Simulation summary

Q: What does HSEsol give for Zr₅Cu₂Al(100) surface (I4/mmm, tetragonal) (8.6 Å film)?
A: The vacuum work function is 3.72 eV.

Q: What does r²SCAN+rVV10 give for a Si_P center in a sheet of CrPO₅ (1 in 4)?
A: The vacuum work function is 7.48 eV.

Task: estimate the HSE12s result for Pd₆Ag₂B(111) surface (Fm3̄m, cubic) (18.5 Å film).
Answer: vacuum work function 4.79 eV

Task: estimate the vdW-DF2 result for CoAg₂Al₂(100) surface (I4mm, tetragonal) (11.8 Å film) (remark: doubtful).
Answer: vacuum work function 4.52 eV

Task: estimate the rev-vdW-DF2 result for TiV₂WN₂(100) surface (Imm2, orthorhombic) (7.9 Å film).
Answer: vacuum work function 3.97 eV

Task: estimate the HISS result for the (11-20) surface of BaNiCu2 (R-3m) (8.3 Å film).
Answer: vacuum work function 2.73 eV

Task: estimate the DFT-LDA result for Au₆Sn₃Bi(100) surface (Cmc2₁, orthorhombic) (9.3 Å film).
Answer: vacuum work function 4.32 eV

Task: estimate the rMS-RPBEl result for VW₂GeSi₅(110) surface (I4mm, tetragonal) (4.5 Å film).
Answer: vacuum work function 4.36 eV

Q: What does GGA-PBEsol give for D019 Fe₃Ga(101̄0) surface (4.4 Å film)?
A: The vacuum work function is 4.82 eV.

Q: What does DFT-LDA give for the (001) surface of Ni4Al (I4/m) (7.1 Å film)?
A: The vacuum work function is 4.95 eV.

Q: What does r2SCAN meta-GGA give for Pt₇Ga₂Sn(100) surface (I4/mmm, tetragonal) (8.1 Å film)?
A: The vacuum work function is 4.98 eV.

Q: What does GGA-PBEsol give for Pt₇AlGe₂(100) surface (I4/mmm, tetragonal) (4.0 Å film)?
A: The vacuum work function is 5.11 eV.

Task: estimate the r²SCAN+D4 result for Ag₂Cu₂In(101̄1) surface (R3̄m, rhombohedral) (10.0 Å film).
Answer: vacuum work function 4.01 eV

Task: estimate the r2SCAN meta-GGA result for VIr₂Zn(110) surface (P4/mmm, tetragonal) (5.9 Å film).
Answer: vacuum work function 4.99 eV

Q: What does PBEsol+SOC give for neptunium dodecaboride(001) surface (Fm3̄m, cubic) (11.1 Å film) (remark: doubtful)?
A: The vacuum work function is 5.12 eV.

Task: estimate the r2SCAN meta-GGA result for the (110) surface of Fe3Pt2Ni (P4/mmm) (7.5 Å film).
Answer: vacuum work function 4.81 eV